At the r2SCAN-D4//ωB97X-D3(BJ) level, the product complex of the gas-phase protolysis Al(CH3CH(CH3)O)(CH3)2 + HCOOH → Al(HCOO)(CH3)2 + CH3CH(CH3)OH (singlet spin state) (remark: not checked against measurements) shows a ΔH_298 with respect to the isolated reactants of -161.2 kJ mol⁻¹.
According to r²SCAN, an In atom (bonded to 6 O; 3.28 Å from the defect) at interstitial H (charge +1; as a hydroxyl; nearest metals Ga at 2.4 Å, In at 2.6 Å, In at 2.8 Å, Zn at 2.9 Å and Ga at 3.1 Å) in melt-quenched amorphous InGaZnO4 (quench rate 270 K/ps) (remark: not checked against measurements; a learned potential made the glass; without the cell's charged background, about 0.2 eV higher per unit of positive charge; with the core hole its sign may differ) has an initial-state In 1s core-level shift (CLS) from the mean In binding energy in the defect-free film of -0.19 eV and an initial-state ΔBE(In 1s) vs. the same atom without the defect of 0.08 eV.
According to r²SCAN, decohesion between adjacent (110) planes in TiN (Fm-3m, No. 225) (cleaved between atomic layers 1.50 Å apart, each surface terminated by both Ti and N) (remark: r2SCAN probably overstates the clean faces' magnetism) has a rigid decohesion energy at an opening of 0.15 Å of 0.219 J/m², a rigid decohesion energy at an opening of 0.3 Å of 0.738 J/m², a rigid decohesion energy at an opening of 0.45 Å of 1.400 J/m², a rigid decohesion energy at an opening of 0.54 Å of 1.822 J/m², a rigid decohesion energy at an opening of 0.6 Å of 2.104 J/m² and a rigid decohesion energy at an opening of 0.8 Å of 3.010 J/m².
According to r2SCAN+rVV10, wurtzite Al0.83Sc0.17N with Gd on 16.7% of the cation sites (stress-free, one quasi-random Al32Sc8Gd8N48 cell) has a crystal density of 4.498 g/cc, an effective polar phonon frequency normal to the c axis of 562 cm-1 and an effective polar phonon frequency along c of 476 cm-1.
According to harmonic transition-state theory on RPBE//rev-vdW-DF2, the elementary step *Ir(hfac)(CO) → *Ir(CO) + *hfac over Ir(211) (hfac: hexafluoroacetylacetonate) (remark: no saddle was found on the path) has a decadic logarithm of the forward rate coefficient in s⁻¹ at 200 °C of 13.0, a decadic logarithm of the forward rate coefficient in s⁻¹ at 300 °C of 13.1, a decadic logarithm of the forward rate coefficient in s⁻¹ at 400 °C of 13.1 and a log10(k_rev/s⁻¹) at 300 °C, per site at unit coverages of 5.2.
According to ωB97X-D3(BJ), gaseous ScMe2(OH)⁺ (doublet, cation of: hydroxodimethylscandium) has a Hirshfeld charge on Sc of 0.99 e, a min. Hirshfeld charge per Me ligand of -0.13 e, a most positive sum of stockholder (Hirshfeld) atomic charges over one methyl ligand of 0.30 e, a Hirshfeld charge on the hydroxyl group of -0.16 e, a Hirshfeld N_α − N_β for the Sc atom of 0.16 and a minimum Hirshfeld spin population on a single methyl ligand of 0.00.
According to r2SCAN+rVV10, SiH2I2 adsorbed on a free monolayer of MoS2 (coverage 0.72 per nm², intact) has a net atoms-in-molecules (Bader) charge on the adsorbate of 0.04 e and an adsorption-induced vacuum level shift of -0.10 eV.
At the PBEsol on r2SCAN+rVV10 geometries level, Sc in place of Hf at the 180° domain wall on (100) in polar orthorhombic (Pca21) HfO2 (with the tetragonal pattern reversed and the polar layers in register, charge -1, defect at (0, 0, 0) of the non-polar parent's cell, one defect per 51 Å² of wall, wall moving with oxygen crossing the cation plane) (remark: not checked against measurements; uncorrected for its images' field, which can attract the wall) shows an E_a for the wall step through the defect, easier direction of 0.054 eV, an activation energy of the single wall step that crosses the defect, taken in the harder direction of 0.213 eV, a ΔE_barrier for the DW to pass the defect, overall, easier direction of 0.212 eV and an overall energy barrier for the domain wall to pass the defect, harder direction of 0.217 eV.